Computed values

| formula | system | theory | remark | result |
|---|---|---|---|---|
| breakdown of CHCCH already adsorbed on iridium (100) into CHC* and CH* | - | RPBE//rev-vdW-DF2 | - | Ea from the adsorbed reactant 1.00 eV |
| reaction Ti(CH3)2Cp2* → Ti(CH3)Cp2* + CH3* on Si-terminated C54-TiSi2(111) precovered with 13.2 H per nm² | periodic surface cell of 1.82 square nanometres | optB88-vdW//rev-vdW-DF2 | the same calculation in rev-vdW-DF2 missed its lab check on clean surfaces' barriers; the surface itself rearranges; the layer rearranges into a lower form than its reference; the layer has a lower arrangement that the search missed; counts from the reactant's rearranged layer; the top may be too high, as its layer is in a higher form than the reactant's; the search may have missed a lower arrangement of the layer; may include a further rebuilding of the surface; only an estimate, as no saddle converged | Ea from the adsorbed reactant 0.96 eV |
| reaction MoH(Cp)* → MoH* + (Cp)* on Mo/Si-terminated tetragonal MoSi2(110) | - | RPBE//rev-vdW-DF2 | the saddle has no imaginary mode on a rigid slab | Ea from the adsorbed reactant 2.90 eV |
| the reaction SiH2CH3* → CH3* + SiH2* on Si/Ti-terminated Ti5Si3(0001) | - | r2SCAN+rVV10//rev-vdW-DF2 | the same calculation in rev-vdW-DF2 missed its lab check; run without spin, with rev-vdW-DF2's change with spin added; the program warned about an electronic state | Ea from the adsorbed reactant 1.60 eV |
| reaction PtCl2(CO)2* → PtCl2(CO)* + CO* on Si-terminated PtSi(011) (axes b < a < c) precovered with 2.5 H per nm² | periodic surface cell of 1.58 square nanometres | optB88-vdW//rev-vdW-DF2 | the same calculation in rev-vdW-DF2 missed its lab check on clean surfaces' barriers; a pose with a barely broken bond is lower; an adsorbed state may be short-lived; it may split as it lands; a lower path, on which other bonds change too, may exist | Ea from the adsorbed reactant 0.37 eV |
| Cp2MoH2(ads) → CpMoH2(ads) + Cp(ads) on Mo(321) with 10.8 H/nm² preadsorbed | periodic surface cell of 1.67 square nanometres | optB88-vdW//rev-vdW-DF2 | the same calculation in rev-vdW-DF2 missed its lab check on clean surfaces' barriers; an adsorbate's ring lies on the surface, and has nearly left its metal | Ea from the adsorbed reactant 0.00 eV |
| N₂O* → N₂* + O* on acac-precovered Ru(0001) (2.5 acac/nm²) | 1.59 nm² cell, acac: acetylacetonate | r2SCAN+rVV10//rev-vdW-DF2 | the same calculation in rev-vdW-DF2 missed its lab check on clean surfaces' barriers | Ea from the adsorbed reactant 0.17 eV; reverse activation energy relative to the separately adsorbed products 2.74 eV; transition-state energy referenced to the vapour-phase reactant -1.49 eV |
| the reaction Ni(CH3N(CH3)CH2C(CH3)O)* → Ni* + CH3N(CH3)CH2C(CH3)O* on Ni/Si-terminated NiSi(010) (axes b < a < c) | - | r2SCAN+rVV10//rev-vdW-DF2 | the same calculation in rev-vdW-DF2 missed its lab check; the barrier may be too low, as DFT didn't follow the whole path | Ea from the adsorbed reactant 0.73 eV |
| the reaction SiH2I2* → SiHI2* + H* on Si-terminated Mo3Si(110) precovered with 8.9 Si per nm² | 1.35 nm² cell | RPBE//rev-vdW-DF2 | DFT didn't follow the whole path; the reactant is unbound in this method, so this means little | Ea from the adsorbed reactant 0.47 eV |
| the reaction Zr(C2H5)F3* → ZrF3* + C2H5* on Al-terminated D023-ZrAl3(110) | - | RPBE//rev-vdW-DF2 | - | Ea from the adsorbed reactant 0.74 eV |
| Rh(acac)(CO)₂* = Rh(CO)₂* + acac* on Rh(211) (Si precoverage 4.5 nm⁻²) | 1.78 nm² cell, acac: acetylacetonate | RPBE//rev-vdW-DF2 | the saddle has no imaginary mode on a rigid slab; an earlier saddle may be higher | Ea from the adsorbed reactant 0.40 eV; transition-state energy referenced to the vapour-phase reactant -0.33 eV; change in transition-state energy from the clean surface, with both energies relative to the gas 0.97 eV |
| AlCl₂(ads) → AlCl(ads) + Cl(ads) on Al-terminated NiAl(100) | - | RPBE//rev-vdW-DF2 | - | Ea from the adsorbed reactant 0.12 eV |
| reaction CpH* → (Cp)* + H* on Ni-terminated δ-Ni2Si(100) (axes b < a < c) precovered with 15.3 Si per nm² | periodic surface cell of 1.05 square nanometres | rev-vdW-DF2 | this method missed its lab check on clean surfaces' barriers | Ea from the adsorbed reactant 1.26 eV; transition-state energy referenced to the vapour-phase reactant -0.08 eV; change in transition-state energy from the clean surface, with both energies relative to the gas 1.02 eV |
| the reaction Co(CO)3(NO)* → Co(CO)2(NO)* + CO* on Si-terminated CoSi2(111) precovered with 5.4 I per nm² | 1.12 nm² cell | r2SCAN+rVV10//rev-vdW-DF2 | the same calculation in rev-vdW-DF2 missed its lab check on clean surfaces' barriers; DFT didn't follow the whole path | Ea from the adsorbed reactant 0.65 eV; transition-state energy referenced to the vapour-phase reactant 0.22 eV |
| reaction Ru(dmbd)(CO)3* → Ru(dmbd)(CO)2* + CO* on Al-terminated RuAl(100) precovered with 22.3 Ru per nm² | 1.61 nm² cell, dmbd: 2,3-dimethylbutadiene | RPBE//rev-vdW-DF2 | an adsorbed state may be short-lived; it may split as it lands; the search may have missed a lower arrangement of the layer | Ea from the adsorbed reactant 0.10 eV |
| reaction Hf(N(CH3)2)(NH3)(Cp)* → Hf(N(CH3)2)(NH2)(Cp)* + H* on Hf/N-terminated HfN(100) | - | RPBE//rev-vdW-DF2 | the barrier may be too low, as DFT didn't follow the whole path | Ea from the adsorbed reactant 0.51 eV |